Calculations on the hcp-Ru (21-31) twin boundary (solute: P) (interstitially segregated, 1.07 solute atoms per square nanometre) with r²SCAN + Landauer transport (remark: this method missed its lab check on pure metals' clean boundaries; may not be converged) yield an impurity-induced excess boundary resistance (resistance × area) of 0.002 fΩ m², a specific resistance of 0.769 fΩ m², an average electron reflection coefficient of 53.9 % and a Landauer conductance per unit cross-sectional area of 0.7004 ×10¹⁵ S/m². With r²SCAN + Landauer transport, we obtain for O at the Σ3 (111)[1-10] symmetric tilt grain boundary (coherent twin) in fcc Cu (interstitial, 6.02 solute atoms per nm²) (remark: this method missed its lab check on pure metals' clean boundaries) an impurity-induced excess boundary resistance (resistance × area) of 1.44 fΩ m², a specific resistance of 1.46 fΩ m², an average electron reflection coefficient of 62.0 % and a Landauer conductance per unit cross-sectional area of 0.4238 ×10¹⁵ S/m². Calculations on interstitial O at the asymmetric 61.9° grain boundary (1 -5 5)/(-7 -1 1) (Σ17) in bcc Mo (site ranked 32 of 60 from the most stable by a learned potential, 0.71 solute atoms per nm²) with LAK + Landauer transport (remark: the same calculation in r2SCAN missed its lab check on pure metals' clean boundaries) yield an impurity-induced excess boundary resistance (resistance × area) of 0.074 fΩ m², a specific resistance of 1.10 fΩ m², an average electron reflection coefficient, incident from the (1 -5 5) grain of 54.8 %, an average electron reflection coefficient, incident from the (-7 -1 1) grain of 57.4 % and a Landauer conductance per unit cross-sectional area of 0.5109 ×10¹⁵ S/m².